Task: estimate the HSE06 on r2SCAN geometries result for an In atom (bonded to 4 O; to 5 O without the defect; 3.37 Å from the defect) at an O vacancy holding two H (charge +2; as one H on metal and a hydroxyl; the missing O was bonded to 2 In and 1 Zn; nearest metals In at 2.0 Å, Zn at 2.5 Å, Zn at 2.8 Å, Zn at 3.7 Å and Ga at 4.0 Å) in amorphous InGaZnO4 of low density (4.75 g/cm³) (remark: such values missed their lab check, which had only other elements; a learned potential made the glass; includes a lasting rearrangement of the glass).
Answer: ¹¹⁵In C_Q -318 MHz

Q: What does LAK on r2SCAN geometries give for an In atom (bonded to 7 O; 2.79 Å from the defect) at interstitial H (charge +1; as a hydroxyl; nearest metals In at 2.5 Å, In at 2.5 Å, In at 2.7 Å, In at 2.8 Å and In at 2.9 Å) in In2O3 (amorphous) (remark: such values missed their lab check, which had only other elements; a learned potential made the glass)?
A: The ¹¹⁵In C_Q is -143 MHz.